DFT results

crystal & space group & method & result \\
\hline
Y2Ni2I & P63/mmc & r2SCAN meta-GGA & volume per atom 23 Å³ per atom \\
trigonal ordered Ba$_{1.5}$Sr$_{0.5}$ZrNbO$_{6}$ & No. 147 & HSE06 hybrid DFT & calculated E$_{g}$ 1.7 eV \\
rhombohedral CdAl$_{3}$PbAs$_{5}$ & No. 160 & r2SCAN meta-GGA & net spin moment 0.0 μ_B/atom \\
orthorhombic La$_{11}$YRu$_{36}$Si$_{23}$C & No. 38 & r2SCAN meta-GGA & D(E$_{F}$) 0.29 per eV per atom \\
tetragonal Li$_{3}$Cd$_{28}$VSe$_{32}$ & No. 111 & r2SCAN meta-GGA & net spin moment 0.0 μ_B/atom \\
LiMg3InTe5 & P1 & r2SCAN+rVV10 & volume per atom 33 Å³ per atom \\
LiSr4BiTe3 & Pmmn & r2SCAN with spin-orbit coupling & E$_{inv}$ (r2SCAN, negative for inverted bands) 1.37 eV \\
monoclinic aluminum niobate & No. 12 & r2SCAN meta-GGA & crystal density 4.33 g/cm³; formation energy ΔE$_{cp}$ relative to the most competing phases -27 meV/atom; atomization energy per atom 6.66 eV per atom \\